## Ir (iridium) (space group Fm-3m), Mn-Mn pair (Mn on Ir's site), 108-site supercell, 3.82 Å apart on lattice sites 3.85 Å apart, 4 shared host neighbours, parallel moments
r2SCAN results
change in relaxation volume upon pair formation: 0.0 Å3
maximum host-atom displacement: 0.01 Å
QTAIM atomic charge q(Mn): 0.99 e
closest Mn-Ir contact: 2.71 Å
off-center displacement of Mn: 0.01 Å

## Ru (ruthenium) (space group P63/mmc), Cu-F pair (Cu on Ru's site and F off-centre on a vacant Ru site), separated by 3.44 Å, their lattice sites by 3.79 Å, 2 host atoms adjacent to both, 3 Ru around F, 96-site supercell
r2SCAN results
change in relaxation volume upon pair formation: -0.1 Å3
maximum host-atom displacement: 0.06 Å
QTAIM atomic charge q(Cu): 0.04 e
closest Cu-Ru contact: 2.64 Å
off-center displacement of Cu: 0.00 Å
QTAIM atomic charge q(F): -0.68 e